r²SCAN gives CsPbI2Br perovskite (No. 123) (remark: doubtful: the cell and its end members may not have kept one structure) an enthalpy of mixing ΔH_mix from the Pm-3m end members CsPbBr3 and CsPbI3 of 2.627 meV per atom.